| Compound | System | Functional | Remark | Result |
|---|---|---|---|---|
| amorphous In-Ga-O with In:Ga = 1:2 | In atom (bonded to 5 O; 2.44 Å from the defect) at interstitial H (charge +1; as a hydroxyl; nearest metals Ga at 2.3 Å, In at 2.4 Å, In at 2.6 Å, Ga at 2.7 Å and In at 2.9 Å) | HSE06 on r²SCAN geometries | such values missed their lab check, which had only other elements; a learned potential made the glass | ¹¹⁵In C_Q -195 MHz |
| gaseous SiF3(OMe) | name: trifluoro(methoxy)silane | binary-encounter-Bethe (BEB) theory on G0W0 levels//ωB97X-D3(BJ) | not checked against measurements | electron energy at which the ionization cross section peaks 103 eV |